According to LAK on r²SCAN geometries, an H atom (of a hydroxyl; nearest O at 0.996 and 1.70 Å; its O has Ga at 1.91 Å (which has 4 O), Zn at 2.01 Å (4 O), In at 2.41 Å (6 O)) at interstitial H (charge +1; as a hydroxyl; nearest metals Zn at 2.4 Å, Ga at 2.5 Å, Ga at 2.5 Å, In at 2.6 Å and In at 3.0 Å) in amorphous InGaZnO4 of low density (5.53 g/cm³) (remark: such values missed their lab check, which had only other elements; a learned potential made the glass) has a nuclear quadrupole coupling constant C_Q of ²H of 0.198 MHz and an EFG asymmetry parameter η of 0.14.